{"formula": "Bi2SrO4", "sg": "#12", "case": "(60-1) surface plane, top layer Bi, then O (out of 4 O), a half layer of O, Bi, Sr, Bi, a half layer of O, 3 O (out of 4 O), Bi and Sr, from the bulk band edges", "xc": "r2SCAN+rVV10", "electron affinity [eV]": 2.03}
{"formula": "In5As3S3", "sg": "#25", "case": "(010) surface plane, top layer InAs, then InAs and InS, from the bulk band edges", "xc": "r2SCAN+rVV10", "electron affinity [eV]": 4.32}
{"formula": "MgBa2B2S6", "sg": "#12", "case": "(100) surface plane, top layer S, then Ba, from the bulk band edges", "xc": "r2SCAN meta-GGA", "electron affinity [eV]": 2.51}
{"formula": "V2Mn2CsO7Cl", "sg": "#28", "case": "(010) surface plane, top layer a half layer of Mn2Cl2, then Cs, from the bulk band edges", "xc": "r2SCAN+U", "electron affinity [eV]": 3.61}
{"formula": "C11H11NO5Zn", "sg": "#2", "case": "(10-2) surface plane, top layer H (out of COH2), then CH2 (out of C5H3), a half layer of H, O (out of O2H), a half layer of H, OH (out of O2H), a half layer of H, N, C4H (out of C5H3), C, ZnCH, O, 3 C, COH (out of COH2) and H, from the bulk band edges", "xc": "r2SCAN+rVV10", "electron affinity [eV]": 2.58}
{"formula": "Mg5CaAs4", "sg": "#164", "case": "(10-12) surface plane, top layer Mg, then Mg and As, from the bulk band edges", "xc": "HSE06 hybrid DFT", "electron affinity [eV]": 2.28}
{"formula": "SrCu(OH)4·H2O", "sg": "#13", "case": "(100) surface plane, top layer H, then H and O, from the bulk band edges", "xc": "HSE06 hybrid DFT", "electron affinity [eV]": 1.73}
{"formula": "Rb4B9S9", "sg": "#2", "case": "(010) surface plane, top layer Rb3S, then S, from the bulk band edges", "xc": "r2SCAN meta-GGA", "electron affinity [eV]": 1.36}
{"formula": "Si2BP", "sg": "#122", "case": "(101) surface plane, top layer a half layer of Si, then P, from the bulk band edges", "xc": "HSE06 hybrid DFT", "electron affinity [eV]": 4.47}
{"formula": "Zn2MgS3", "sg": "#36", "case": "(110) surface plane, top layer MgZnS2, then Zn2S2, from the bulk band edges", "xc": "r2SCAN meta-GGA", "electron affinity [eV]": 3.06}
{"formula": "CaBa2Te3", "sg": "#164", "case": "(10-12) surface plane, top layer CaBa2Te3, then CaBa2Te3, from the bulk band edges", "xc": "r2SCAN+rVV10", "electron affinity [eV]": 2.77}
{"formula": "MoO3", "sg": "#161", "case": "(11-20) surface plane, top layer 2 O, then O, from the bulk band edges", "experimental value": "MoO3 (Pnma): electron affinity 6.4 eV", "xc": "r2SCAN meta-GGA", "electron affinity [eV]": 6.21}
{"formula": "HgMgO2", "sg": "#15", "case": "(001) surface plane, top layer O, then MgHg, from the bulk band edges", "xc": "HSE06 hybrid DFT", "electron affinity [eV]": 3.12}
{"formula": "SnAg2GeS4", "sg": "#31", "case": "(120) surface plane, top layer Sn, then AgS2 and S, from the bulk band edges", "xc": "HSE06 hybrid DFT", "electron affinity [eV]": 3.55}
{"formula": "TaLaBa2O6", "sg": "#14", "case": "(001) surface plane, top layer O, then 2 Ba, from the bulk band edges", "xc": "r2SCAN meta-GGA", "electron affinity [eV]": -0.11}
{"formula": "SnP2O3Cl8", "sg": "#2", "case": "(001) surface plane, top layer a half layer of Cl, then a half layer of Cl and P, from the bulk band edges", "xc": "r2SCAN+rVV10", "electron affinity [eV]": 3.48}
{"formula": "Ti6Ga2O", "sg": "Fm-3m", "case": "(100) surface, ending in Ti2Ga2 over Ti4O, from the bulk band edges", "xc": "HSE06 hybrid DFT", "electron affinity [eV]": 3.44}
{"formula": "chalcopyrite ZnGeSb2", "sg": "I-42d", "case": "(110) surface, ending in ZnGeSb2 over ZnGeSb2, from the bulk band edges", "xc": "r2SCAN+rVV10", "electron affinity [eV]": 4.39}
{"formula": "AlInCu2Se4", "sg": "#82", "case": "(101) surface plane, top layer Cu, then Se and Cu, from the bulk band edges", "xc": "HSE06 hybrid DFT", "electron affinity [eV]": 4.26}
{"formula": "BaLaAlTe4", "sg": "P21/m", "case": "(001) surface, ending in Ba over Te, from the bulk band edges", "xc": "HSE06 hybrid DFT", "electron affinity [eV]": 2.07}
{"formula": "PdFeTeO6", "sg": "#102", "case": "(101) surface plane, top layer O, then Te, O and O, from the bulk band edges", "xc": "HSE06 hybrid DFT", "electron affinity [eV]": 4.89}
{"formula": "alpha-MnMoO4-type VCrO4", "sg": "#12", "case": "(001) surface plane, top layer 2 O, then Cr (out of CrO) and 2 O, from the bulk band edges", "xc": "r2SCAN+U", "electron affinity [eV]": 4.91}
{"formula": "Al4V2O9", "sg": "P-3c1", "case": "(0001) surface, ending in Al over 3 O and Al, from the bulk band edges", "xc": "HSE06 hybrid DFT", "electron affinity [eV]": 2.98}
{"formula": "Sr5BaTe6", "sg": "#12", "case": "(111) surface plane, top layer Sr2Te2, then BaSrTe2, from the bulk band edges", "xc": "HSE06 hybrid DFT", "electron affinity [eV]": 2.51}
{"formula": "VZnO3", "sg": "#63", "case": "(010) surface plane, top layer O, then ZnV, from the bulk band edges", "xc": "HSE06 hybrid DFT", "electron affinity [eV]": 3.94}
{"formula": "La3Si6N11", "sg": "#100", "case": "(110) surface plane, top layer a half layer of La, then 2 N, from the bulk band edges", "xc": "HSE06 hybrid DFT", "electron affinity [eV]": -0.44}
{"formula": "CaH6S4O16", "sg": "#2", "case": "(010) surface plane, top layer 2 H (out of H2O2), then 2 O (out of H2O2) and O, from the bulk band edges", "xc": "r2SCAN+rVV10", "electron affinity [eV]": 2.07}
{"formula": "stannite CdCu2GeS4", "case": "(110) surface plane, top layer a half layer of Cu, then S, from the bulk band edges", "xc": "r2SCAN meta-GGA", "electron affinity [eV]": 4.77}
{"formula": "tetragonal scheelite BiVO4", "sg": "I41/a", "case": "(112) surface, ending in O over O, from the bulk band edges", "xc": "HSE06 hybrid DFT", "electron affinity [eV]": 4.32}
{"formula": "SrNiSe2O8", "sg": "#148", "case": "(11-212) surface plane, top layer O (out of SrNiSe2O6), then O, SrNiSe2O5 (out of SrNiSe2O6) and O, from the bulk band edges", "xc": "HSE06 hybrid DFT", "electron affinity [eV]": 3.96}
{"formula": "PbS", "sg": "#63", "case": "(010) surface plane, top layer Pb, then S, from the bulk band edges", "experimental value": "PbS (Fm-3m): electron affinity 4.6 eV (300 K)", "xc": "HSE06 hybrid DFT", "electron affinity [eV]": 3.02}
{"formula": "W3RbCl9", "sg": "#147", "case": "(10-10) surface plane, top layer 2 Cl, then Cl, from the bulk band edges", "xc": "r2SCAN+U", "electron affinity [eV]": 4.43}